formula  symmetry  functional  remark  bulk elastic modulus [GPa]
monoclinic K₂NaInI₄  P2/m  PET-OMAD-S (machine-learned potential)  -  15
monoclinic BiSbTe₂Br₂  Pm  optB88-vdW  -  24
tetragonal RhCu₄Al₅  P4/m  PET-OMAD-S (machine-learned potential)  doubtful: it relaxed to a cell whose proportions differ from the given one's by over 8%  131
orthorhombic LaCo₂NiCu₂  Cccm  PET-OMat-S (machine-learned potential)  -  117
orthorhombic Sc₃IrGaAl₂Ge₂  Amm2  GGA-PBEsol  -  115
tetragonal Ca₂AgIn  P4/mmm  PET-OMat-S (machine-learned potential)  -  35
orthorhombic TaTiN₂  Pmc2₁  GGA-PBEsol  -  211
Na2CdThTe4  P2/m  GGA-PBEsol  -  30